YScZnIn (space group No. 216) by DFT (r2SCAN) -> density of states within about 0.4 eV of the Fermi level 0.640 states/eV per atom
Ga₄AlAsSb₄ (space group No. 8), neutral gallium monovacancy (site 2 of 4), periodic cell with 30 atoms by OFR2 -> theoretical widest gap near the Fermi level 0.284 eV, theoretical gap between filled and empty levels 0.000 eV
Mn₂Fe₂Co₂GaAl (space group No. 115), neutral manganese monovacancy (site 2 of 2), periodic cell with 32 atoms by DFT (r2SCAN) (remark: doubtful: it relaxed to a cell whose proportions differ from the given one's by over 8%) -> density of states within about 0.4 eV of the Fermi level 0.597 states/eV per atom, spin polarisation near the Fermi level -29.40 %, net spin moment of the cell 53.85 μB, largest spin moment on one atom 3.476 μB
TaW₃S₃Se₅ (space group No. 156), neutral hydrogen interstitial defect, supercell size: 36 atoms, reference: pure elements by r2SCAN+D3(BJ) -> formation energy -0.76 eV